Computed values

With r2SCAN, we obtain for a P-on-C substitution complexed with a Sc-on-Si substitution (P_C–Sc_Si) in 4H-SiC (4H polytype, charge 0, on the C site with 4 Si at 1.89 Å and the Si site with 4 C at 1.88 to 1.89 Å, atom: Sc with 4 C at 2.08 to 2.38 Å, 1 P at 2.43 Å and 3 Si at 2.68 Å, part of the defect) a QTAIM atomic charge of Sc in the ground state of 1.63 e.